An O atom (bonded to 2 Ga and 1 Zn; 3.74 Å from the defect) at interstitial H (charge +1; as a hydroxyl; nearest metals Ga at 2.3 Å, Zn at 2.6 Å, Zn at 2.9 Å, Zn at 3.6 Å and Zn at 3.6 Å) in InGaZnO$_{4}$ (amorphous, low density, 5.53 g/cm³) was studied in LAK on r2SCAN geometries (remark: such values missed their lab check; a learned potential made the glass; includes a lasting rearrangement of the glass), where its C_Q (e²qQ/h) of ¹⁷O equals 5.47 MHz.